First-principles data

- AlN, Ga hopping between interstitial positions, path: the lowest for long-range travel within one plane, charge +1: HSE06 (remark: a rival form or path lies close; not checked against measurements) migration volume (positive if pressure raises the barrier) 1.8 Å³, biaxial strain sensitivity of the activation energy for migration, (001) plane, tension positive 10 meV/%, min. dE_m/dε over orientations (uniaxial stress ∥ [100], tensile ε > 0) -9 meV/%, upper limit over orientations of the slope of hopping barrier versus tensile strain, uniaxial loading along [100] 29 meV/%
- β-Ga2O3, Mg hopping between interstitial positions, path: the lowest for long-range travel along one line, charge +2: r²SCAN (remark: a rival form or path lies close; not checked against measurements) migration volume (positive if pressure raises the barrier) -2.4 Å³, biaxial strain sensitivity of the activation energy for migration, (001) plane, tension positive -5 meV/%, strain derivative of the migration barrier for uniaxial stress along [100] (tensile strain positive) -5 meV/%
- Au, diffusion of the Al_Au-Va_Au complex, path: the lowest for long-range travel: r²SCAN (remark: a rival form or path lies close; the same calculation in PBEsol missed its lab check) migration volume (positive if pressure raises the barrier) 3.5 Å³, rate of change of the diffusion barrier with equibiaxial tensile strain in the (111) plane, lowest value over orientations -36 meV/%, strain derivative of the migration barrier for biaxial strain in the (111) plane (tensile positive), maximum over orientations 0 meV/%, min. dE_m/dε over orientations (uniaxial stress ∥ [100], tensile ε > 0) -27 meV/%, upper limit over orientations of the slope of hopping barrier versus tensile strain, uniaxial loading along [100] 10 meV/%
- Nb, diffusion of the Mn_Nb-Va_Nb complex, path: the lowest for long-range travel: RPBE (remark: an unconfirmed saddle; the same calculation in PBEsol missed its lab check) migration volume (positive if pressure raises the barrier) 5.7 Å³, rate of change of the diffusion barrier with equibiaxial tensile strain in the (110) plane, lowest value over orientations -90 meV/%, strain derivative of the migration barrier for biaxial strain in the (110) plane (tensile positive), maximum over orientations 30 meV/%, strain derivative of the migration barrier for uniaxial stress along [100] (tensile strain positive) -17 meV/%
- Ru, diffusion of the Ta_Ru-Va_Ru complex, path: the lowest for long-range travel: PBEsol (remark: a rival form or path lies close; this method missed its lab check) migration volume (positive if pressure raises the barrier) 2.8 Å³, biaxial strain sensitivity of the activation energy for migration, (001) plane, tension positive -74 meV/%, min. dE_m/dε over orientations (uniaxial stress ∥ [100], tensile ε > 0) -66 meV/%, upper limit over orientations of the slope of hopping barrier versus tensile strain, uniaxial loading along [100] 34 meV/%
- InP, diffusion of the Sn_In-Va_In complex, path: the lowest for long-range travel, charge -2: r²SCAN (remark: this method missed its lab check) migration volume (positive if pressure raises the barrier) 2.2 Å³, rate of change of the diffusion barrier with equibiaxial tensile strain in the (001) plane, lowest value over orientations -55 meV/%, strain derivative of the migration barrier for biaxial strain in the (001) plane (tensile positive), maximum over orientations 85 meV/%, min. dE_m/dε over orientations (uniaxial stress ∥ [110], tensile ε > 0) -33 meV/%, upper limit over orientations of the slope of hopping barrier versus tensile strain, uniaxial loading along [110] 54 meV/%
- Rh in Fm-3m, Mn migration by the vacancy mechanism, path: the lowest for long-range travel, on Rh's site, paired with a vacancy of Rh: PBEsol (remark: a rival form or path lies close; this method missed its lab check) migration volume (positive if pressure raises the barrier) 1.9 Å³, rate of change of the diffusion barrier with equibiaxial tensile strain in the (111) plane, lowest value over orientations -72 meV/%, strain derivative of the migration barrier for biaxial strain in the (111) plane (tensile positive), maximum over orientations -34 meV/%, min. dE_m/dε over orientations (uniaxial stress ∥ [100], tensile ε > 0) -108 meV/%, upper limit over orientations of the slope of hopping barrier versus tensile strain, uniaxial loading along [100] 34 meV/%
- HfO2 in Pca21, No. 29, K hopping between interstitial positions, path: the lowest for long-range travel along one line, charge +1: r²SCAN (remark: a rival form or path lies close; not checked against measurements) migration volume (positive if pressure raises the barrier) 2.3 Å³, biaxial strain sensitivity of the activation energy for migration, (001) plane, tension positive 71 meV/%, strain derivative of the migration barrier for uniaxial stress along [100] (tensile strain positive) 49 meV/%